Simulation summary

DFT-r2SCAN run on ScPd7 (space group Fm-3m), (110) surface finished: vacuum work function = 4.53 eV
DFT-r2SCAN run on orthorhombic Ti4(CN2)N4 (space group Immm), (015)-oriented surface finished: vacuum work function = 3.89 eV
DFT-r2SCAN run on Ni2Te (space group P4/nmm), (102) surface, no spin finished: vacuum work function = 4.37 eV
DFT-r2SCAN run on monoclinic OsSi2 (space group C2/m), (20-1)-oriented surface finished: vacuum work function = 5.16 eV
DFT (LDA) run on HoErOsB6 (space group Pbam), (311) surface finished: vacuum work function = 4.22 eV
r2SCAN+rVV10 run on orthorhombic VCrP (space group Pnma), (210)-oriented surface finished: vacuum work function = 4.63 eV
DFT-PBEsol run on CaRh2Zn3 (space group P6/mmm), (11-21) surface finished: vacuum work function = 3.99 eV
DFT-r2SCAN run on rhombohedral TiW2C2 (space group R-3m), (01-18)-oriented surface finished: vacuum work function = 3.95 eV
r2SCAN+rVV10 run on hexagonal CeNi3 (space group P63/mmc), (10-11)-oriented surface, no spin finished: vacuum work function = 3.89 eV
DFT-r2SCAN run on rhombohedral NiSi3 (space group R-3m), (0001)-oriented surface, no spin finished: vacuum work function = 5.42 eV
DFT-r2SCAN run on rhombohedral Cs2Pd3 (space group R-3m), (0001)-oriented surface finished: vacuum work function = 1.18 eV
DFT-r2SCAN run on Ni4SnGe (space group P21/m), (10-1) surface, no spin finished: vacuum work function = 4.65 eV
DFT-r2SCAN run on cubic Fe3Pt (space group Pm-3n), (211)-oriented surface finished: vacuum work function = 4.30 eV
DFT-r2SCAN run on rhombohedral Co2Ir3 (space group R-3m), (10-11)-oriented surface finished: vacuum work function = 5.18 eV
DFT-r2SCAN run on Rh5Ge3 (space group Pbam), (041) surface finished: vacuum work function = 4.81 eV
r2SCAN+rVV10 run on trigonal ZnGa4As4Te (space group P-3m1), (0001)-oriented surface finished: vacuum work function = 6.08 eV
DFT-r2SCAN run on Nd2Ni2Al (space group Immm), (013) surface, no spin finished: vacuum work function = 3.22 eV
DFT-r2SCAN run on RbMnZnAs2 (space group Cccm), (010) surface finished: vacuum work function = 1.72 eV
DFT-r2SCAN run on Sc5Hf2Ta3Os10 (space group I4/mmm), (100) surface finished: vacuum work function = 4.45 eV
DFT-r2SCAN run on orthorhombic Pd5Cu2Ge (space group Pbam), (201)-oriented surface finished: vacuum work function = 4.87 eV
DFT-r2SCAN run on Pt3AuPb4 (space group P-3m1), (10-10) surface finished: vacuum work function = 3.98 eV
DFT-r2SCAN run on cubic MgTiPd2 (space group Fm-3m), (331)-oriented surface finished: vacuum work function = 3.99 eV
DFT-r2SCAN run on delta-NiIn (space group Pm-3m), (211) surface, no spin finished: vacuum work function = 4.48 eV
DFT-r2SCAN run on hexagonal V5Ge3 (space group P63/mcm), (10-12)-oriented surface finished: vacuum work function = 4.44 eV